DFT results

amorphous InGaZnO4 quenched at 3 K/ps, O atom (bonded to 1 Ga and 2 Zn; 3.32 Å from the defect) at an O vacancy (charge 0; the missing O was bonded to 2 In and 1 Ga; nearest metals Ga at 1.5 Å, In at 1.8 Å, In at 2.4 Å, Zn at 3.2 Å and Zn at 3.2 Å) by HSE06 on r2SCAN geometries (remark: such values missed their lab check; a learned potential made the glass) => electric quadrupole coupling constant C_Q of the O-17 nucleus 3.82 MHz